DFT results

amorphous InGaZnO4 of low density (5.53 g/cm³), In atom (bonded to 5 O and 1 H; to 5 O without the defect; 2.11 Å from the defect) at an O vacancy holding two H (charge 0; as two H on metals; the missing O was bonded to 3 In and 1 Ga; nearest metals Ga at 1.9 Å, In at 2.3 Å, In at 2.4 Å, In at 2.8 Å and In at 3.6 Å)
functional: DFT (r2SCAN)
remark: such values missed their lab check, which had only other elements; a learned potential made the glass; includes a lasting rearrangement of the glass
C_Q (e²qQ/h) of ¹¹⁵In: 272 MHz
asymmetry parameter η of the electric field gradient tensor: 0.60